| Formula | Functional | Remark | Result |
|---|---|---|---|
| stack of two SnBi2Se4 monolayers | r2SCAN+rVV10 | - | interlayer normal stiffness 35.6 GPa/nm; shear stiffness per unit area 17.4 GPa/nm; interlayer gap d_gap (nucleus to nucleus) 2.779 angstrom |
| Y3Ge5(010)/Ta2O5(100) interface | r2SCAN+rVV10 with HSE06 band edges | this method failed a lab check: a barrier's change between two metals on one substrate | electron Schottky barrier 0.35 eV; hole Schottky barrier 4.34 eV |
| BeCo on Si(110) | r2SCAN with HSE06 band edges | this method failed its lab check | electron Schottky barrier 0.49 eV; hole Schottky barrier 0.63 eV |
| FePt(101)/ZrH2(101) stack | r2SCAN+rVV10 | - | ideal work of separation (W_sep) 2.83 J/m2; shortest interatomic distance across the interface 1.93 angstrom; contact potential difference 0.95 eV |